Computed values

MoTa₁₂O₃₃ in #5; MPB, on r2SCAN with the gap of HSE06; minimum waveguide pitch (two guides, λ = 633 nm): 988 nm
indium titanate (In₂TiO₅) in #62, gap: HSE06, wavelength: 633, height: 127; an index that was given by hand (remark: with an index that was given by hand); minimum waveguide pitch (two guides, λ = 633 nm): 894 nm; largest principal refractive index at 633 nm: 2.25
Ta3O7F in Cmmm; MPB, on r2SCAN with the gap of HSE06; minimum waveguide pitch (two guides, λ = 633 nm): 813 nm
barium lutetium tantalate (Ba₂LuTaO₆) in #225; MPB, on r2SCAN with the gap of HSE06; minimum waveguide pitch (two guides, λ = 633 nm): 1082 nm
Zr₃Ba₄O₁₀ in #139, gap: G0W0, wavelength: 633, height: 127; MPB, on r2SCAN with the gap of G₀W₀@r2SCAN; minimum waveguide pitch (two guides, λ = 633 nm): 1147 nm
W₃ZnK₄O₁₂ in #19, gap: HSE06, wavelength: 633, height: 127; MPB, on r2SCAN with the gap of HSE06; minimum waveguide pitch (two guides, λ = 633 nm): 2266 nm
Ba4ZrTi3O12 in I4mm; MPB, on r2SCAN with the gap of HSE06; minimum waveguide pitch (two guides, λ = 633 nm): 884 nm
wolframite InTaO4 in P2/c; MPB, on r2SCAN with the gap of HSE06; minimum waveguide pitch (two guides, λ = 633 nm): 1014 nm